[r2SCAN+rVV10] hydroxylated monoclinic ZrO2(-111), with 4.5 bridging OH per nm², acetic acid adsorbed, 1.33 nm² cell (remark: includes a rearrangement of the surface): d(O_ads–Zr_surf), shortest = 2.22 Å, d(H_ads–O_surf), shortest = 1.36 Å, relative lengthening of the molecule's most elongated O-H bond upon adsorption = 13 %, adsorbate net charge from Bader analysis = -0.03 e